When a Si atom (bonded to 2 Cl and Si, and to 2 O of the surface) of intact adsorbed Si2Cl6 on monoclinic ZrO2(-111) hydroxylated to 4.5 bridged OH groups/nm² (surface coverage 0.75 nm⁻²) is calculated with PBEsol ΔSCF on r2SCAN+rVV10 geometries (remark: not checked against measurements; partly dissociated, with a bond stretched by over 18%; a bond of the surface opens), the core-level Si 2p3/2 binding-energy shift (relative to Si bonded to 3 Cl and Si in gaseous Si2Cl6) is -2.25 eV. When a Si atom (bonded to 2 H and 2 I, and to N of the surface) of intact adsorbed SiH2I2 on clean AlN(10-10) (surface coverage 1.08 nm⁻²) is calculated with r2SCAN ΔSCF on r2SCAN+rVV10 geometries (remark: not checked against measurements; at best metastable, as a reacted form is lower), the core-level Si 2p3/2 binding-energy shift (relative to Si bonded to 2 H and 2 I in gaseous SiH2I2) is -1.19 eV, the initial-state part of the Si 2p3/2 shift (relative to Si bonded to 2 H and 2 I in gaseous SiH2I2) is 0.16 eV and the final-state (screening) part of the Si 2p3/2 shift (relative to Si bonded to 2 H and 2 I in gaseous SiH2I2) is -1.35 eV. When a Si atom (bonded to 4 Cl, and to N of the surface) of intact adsorbed SiCl4 on Si(100)-(2×1) with one NH2 and one H coadsorbed on each dimer in a non-alternating arrangement along the row (surface coverage 0.85 nm⁻²) is calculated with HSE06 ΔSCF on r2SCAN+rVV10 geometries (remark: not checked against measurements; less sure, as electrons probably drifted into a level that the hole pulls down), the core-level Si 2p3/2 binding-energy shift (relative to Si bonded to 4 Cl in gaseous SiCl4) is -2.61 eV. When a Si atom (in Cl3Si; bonded to 3 Cl, and to Si of the surface) of the adsorbed product of the step Si-H* + SiCl4 → Si-SiCl3* + HCl on H-terminated Si0.5Ge0.5(100)-(2×1) (one H per dimer atom) (surface coverage 0.82 nm⁻²) is calculated with HSE06 ΔSCF on r2SCAN+rVV10 geometries (remark: not checked against measurements; one random arrangement of the alloy; the product may have lower forms), the core-level Si 2p3/2 binding-energy shift (relative to Si bonded to 4 Cl in gaseous SiCl4) is -3.23 eV. We ran PBEsol ΔSCF on r2SCAN+rVV10 geometries on a Si atom (in SiH2; bonded to 2 H, and to 2 N of the surface) of reacted SiH2I2 (split into SiH2 (on N) and 2 × I (with no bond to the surface)) on (111) surface of TiN with a full NH overlayer where the next nitrogen layer would lie (surface coverage 1.08 nm⁻²) (remark: not checked against measurements; an idealized termination; other products may be lower) and found that its core-level Si 2p3/2 binding-energy shift (relative to Si bonded to 2 H and 2 I in gaseous SiH2I2, after adding the adsorbate-free surface's work function) is -4.64 eV. When a Si atom (bonded to 4 O) of intact adsorbed Si(OEt)4 on O-covered Mo(110) (0.50 ML, threefold sites, 2×1) (surface coverage 0.89 nm⁻²) is calculated with RPBE ΔSCF on r2SCAN+rVV10 geometries (remark: not checked against measurements; at best metastable, as a reacted form is lower), the core-level Si 2p3/2 binding-energy shift (relative to Si bonded to 4 O in gaseous Si(OEt)4, after adding the adsorbate-free surface's work function) is 0.48 eV. We ran HSE06 ΔSCF on r2SCAN+rVV10 geometries on a Si atom (in SiH3; bonded to 3 H, and to O of the surface) of the adsorbed product of the step O-H* + SiH3(NiPr2) → O-SiH3* + HNiPr2 on hydroxylated (0001) surface of wurtzite ZnO with 5.6 bridging OH groups per nm² (surface coverage 0.92 nm⁻²) (remark: not checked against measurements; the slab has an unscreened polarization field; the product may have lower forms) and found that its core-level Si 2p3/2 binding-energy shift (relative to Si bonded to 3 H and N in gaseous SiH3(NiPr2)) is -1.73 eV. We ran r2SCAN ΔSCF on r2SCAN+rVV10 geometries on a Si atom (bonded to N and 3 C; one of 2 alike) of intact adsorbed SiMe3(NHSiMe3) on Ta(110) (clean surface) (surface coverage 0.81 nm⁻²) (remark: not checked against measurements) and found that its core-level Si 2p3/2 binding-energy shift (relative to Si bonded to N and 3 C in gaseous SiMe3(NHSiMe3), after adding the adsorbate-free surface's work function) is 0.41 eV, its initial-state part of the Si 2p3/2 shift (relative to Si bonded to N and 3 C in gaseous SiMe3(NHSiMe3), after adding the adsorbate-free surface's work function) is 2.26 eV and its final-state (screening) part of the Si 2p3/2 shift (relative to Si bonded to N and 3 C in gaseous SiMe3(NHSiMe3), after adding the adsorbate-free surface's work function) is -1.85 eV. We ran HSE06 ΔSCF on r2SCAN+rVV10 geometries on a Si atom (bonded to 2 N and 2 C) of intact adsorbed SiMe2(NMe2)2 on surface-fluorinated monoclinic HfO2(001) bearing 7.6 bridging fluorine atoms per square nanometer (surface coverage 0.95 nm⁻²) (remark: not checked against measurements; one of several forms of this termination; the surface is metastable, as it has a lower form) and found that its core-level Si 2p3/2 binding-energy shift (relative to Si bonded to 2 N and 2 C in gaseous SiMe2(NMe2)2) is 0.76 eV. When a Si atom (in C2H7NSi; bonded to H and N, and to N of the surface) of the adsorbed product of the step N-SiH(NMe2)2* + H → N-SiH(NMe2)* + HNMe2 (earlier: SiH(NMe2)3 binds at N-H and loses NMe2 as HNMe2) on (0001) face of beta-Si3N4 bearing 6.0 NH2 and 6.0 NH species per square nanometre (surface coverage 0.67 nm⁻²) is calculated with PBEsol ΔSCF on r2SCAN+rVV10 geometries (remark: not checked against measurements; the product may have lower forms), the core-level Si 2p3/2 binding-energy shift (relative to Si bonded to H and 3 N in gaseous SiH(NMe2)3) is -1.50 eV. When a Si atom (in SiH3; bonded to 3 H, and to O of the surface) of the adsorbed product of the step O-H* + SiH3(NiPr2) → O-SiH3* + HNiPr2 on a-Al2O3 (7.2 OH/nm²) (surface coverage 0.90 nm⁻²) is calculated with HSE06 ΔSCF on r2SCAN+rVV10 geometries (remark: not checked against measurements; one small patch, and a learned potential made the glass; the surface is metastable, as it has a lower form; the product may have lower forms), the core-level Si 2p3/2 binding-energy shift (relative to Si bonded to 3 H and N in gaseous SiH3(NiPr2)) is -0.35 eV. When a Si atom (bonded to O and 3 C) of intact adsorbed SiMe3(OMe) on clean anatase TiO2(101) (surface coverage 0.86 nm⁻²) is calculated with PBEsol ΔSCF on r2SCAN+rVV10 geometries (remark: not checked against measurements), the core-level Si 2p3/2 binding-energy shift (relative to Si bonded to O and 3 C in gaseous SiMe3(OMe)) is 0.33 eV. We ran r2SCAN ΔSCF on r2SCAN+rVV10 geometries on a Si atom (bonded to 2 H and 2 N) of intact adsorbed SiH2(NMe2)2 on Ir(111)-(2×2) with 0.25 ML of O in fcc sites (surface coverage 0.98 nm⁻²) (remark: not checked against measurements; at best metastable, as a reacted form is lower) and found that its core-level Si 2p3/2 binding-energy shift (relative to Si bonded to 2 H and 2 N in gaseous SiH2(NMe2)2, after adding the adsorbate-free surface's work function) is 0.28 eV, its initial-state part of the Si 2p3/2 shift (relative to Si bonded to 2 H and 2 N in gaseous SiH2(NMe2)2, after adding the adsorbate-free surface's work function) is 2.59 eV and its final-state (screening) part of the Si 2p3/2 shift (relative to Si bonded to 2 H and 2 N in gaseous SiH2(NMe2)2, after adding the adsorbate-free surface's work function) is -2.31 eV. When a Si atom (in SiH; bonded to H, and to 3 Rh of the surface) of reacted SiH2 (split into SiH (on Rh) and H (on Rh)) on Rh(111) (clean surface) (surface coverage 1.01 nm⁻²) is calculated with r2SCAN ΔSCF on r2SCAN+rVV10 geometries (remark: not checked against measurements; other products may be lower), the core-level Si 2p3/2 binding-energy shift (relative to Si bonded to 2 H in gaseous SiH2, after adding the adsorbate-free surface's work function) is -4.14 eV, the initial-state part of the Si 2p3/2 shift (relative to Si bonded to 2 H in gaseous SiH2, after adding the adsorbate-free surface's work function) is 0.34 eV and the final-state (screening) part of the Si 2p3/2 shift (relative to Si bonded to 2 H in gaseous SiH2, after adding the adsorbate-free surface's work function) is -4.48 eV. When a Si atom (in Cl3Si; bonded to 3 Cl, and to As of the surface) of the adsorbed product of the step Si2Cl6 → SiCl3* + SiCl3* (SiCl3 = trichlorosilyl) on clean GaAs(110) (surface coverage 0.74 nm⁻²) is calculated with HSE06 ΔSCF on r2SCAN+rVV10 geometries (remark: not checked against measurements; the product may have lower forms), the core-level Si 2p3/2 binding-energy shift (relative to Si bonded to 3 Cl and Si in gaseous Si2Cl6) is -1.39 eV. When a Si atom (in ClSi; bonded to Cl, and to 2 N of the surface) of reacted SiCl2 (split into ClSi (on N and Ta) and Cl (on Ta)) on distorted cubic TaN(100) without adsorbates (surface coverage 0.65 nm⁻²) is calculated with RPBE ΔSCF on r2SCAN+rVV10 geometries (remark: not checked against measurements; the thin slab distorts; the surface is metastable, as it has a lower form; includes a rearrangement of the slab; the slab is probably too thin, so it may be 0.4 eV off; other products may be lower), the core-level Si 2p3/2 binding-energy shift (relative to Si bonded to 2 Cl in gaseous SiCl2, after adding the adsorbate-free surface's work function) is -5.42 eV. When a Si atom (bonded to 3 O and C) of intact adsorbed Si(nPr)(OMe)3 on bare Ru(0001) (coverage 0.63 per nm²) is calculated with r2SCAN ΔSCF on r2SCAN+rVV10 geometries (remark: not checked against measurements), the core-level Si 2p3/2 binding-energy shift (relative to Si bonded to 3 O and C in gaseous Si(nPr)(OMe)3, after adding the adsorbate-free surface's work function) is 0.47 eV, the initial-state part of the Si 2p3/2 shift (relative to Si bonded to 3 O and C in gaseous Si(nPr)(OMe)3, after adding the adsorbate-free surface's work function) is 2.33 eV and the final-state (screening) part of the Si 2p3/2 shift (relative to Si bonded to 3 O and C in gaseous Si(nPr)(OMe)3, after adding the adsorbate-free surface's work function) is -1.86 eV. We ran HSE06 ΔSCF on r2SCAN+rVV10 geometries on a Si atom (in H2ISi; bonded to 2 H and I, and to N of the surface) of reacted SiH2I2 (split into H2ISi (on Ga and N) and I (on Ga)) on clean GaN(10-10) (surface coverage 1.01 nm⁻²) (remark: not checked against measurements; other products may be lower) and found that its core-level Si 2p3/2 binding-energy shift (relative to Si bonded to 2 H and 2 I in gaseous SiH2I2) is -1.55 eV. We ran RPBE ΔSCF on r2SCAN+rVV10 geometries on a Si atom (in SiH2; bonded to 2 H, and to 2 Al of the surface) of the adsorbed product of the step SiH3* → SiH2* + H* (earlier: SiH4 dissociates at its bond to H) on Al(111) (clean surface) (surface coverage 0.91 nm⁻²) (remark: not checked against measurements; the product may have lower forms) and found that its core-level Si 2p3/2 binding-energy shift (relative to Si bonded to 4 H in gaseous SiH4, after adding the adsorbate-free surface's work function) is -4.23 eV. When a Si atom (in Cl2HSi; bonded to H and 2 Cl, and to O of the surface) of reacted SiHCl3 (split into Cl2HSi (on O) and Cl (on La)) on hydroxylated hexagonal La2O3(0001) surface at a coverage of 10.0 OH nm⁻² (surface coverage 0.83 nm⁻²) is calculated with PBEsol ΔSCF on r2SCAN+rVV10 geometries (remark: not checked against measurements; one of several forms of this termination; the surface is metastable, as it has a lower form; other products may be lower; a little less sure, as it converged slowly), the core-level Si 2p3/2 binding-energy shift (relative to Si bonded to H and 3 Cl in gaseous SiHCl3) is -3.16 eV. We ran HSE06 ΔSCF on r2SCAN+rVV10 geometries on a Si atom (bonded to 2 N and 2 C) of intact adsorbed SiMe2(NMe2)2 on α-cristobalite SiO2(101) surface with 4.9 F atoms per nm² (surface coverage 0.61 nm⁻²) (remark: not checked against measurements) and found that its core-level Si 2p3/2 binding-energy shift (relative to Si bonded to 2 N and 2 C in gaseous SiMe2(NMe2)2) is 1.42 eV.